Calculated properties

An O atom (bonded to 1 In, 2 Ga and 1 Zn; 3.44 Å from the defect) at interstitial H (charge -1; as a hydroxyl; nearest metals In at 2.5 Å, Ga at 2.6 Å, In at 2.8 Å, In at 2.8 Å and Zn at 2.9 Å) in InGaZnO₄ (amorphous, low density, 5.53 g/cm³) was studied in r2SCAN meta-GGA (remark: not checked against measurements; a learned potential made the glass; it may ionize in a larger cell; metals trap two of the electrons, and in HSE06 such forms are almost never as stable as charge +1; without the cell's charged background, about 0.2 eV higher per unit of positive charge; with the core hole its sign may differ), where its O 1s XPS binding energy shift (initial-state approximation) referenced to the mean of all O sites in the defect-free film equals 0.28 eV and its initial-state O 1s core-level shift (CLS) from the same atom's binding energy in the pristine structure equals 0.08 eV.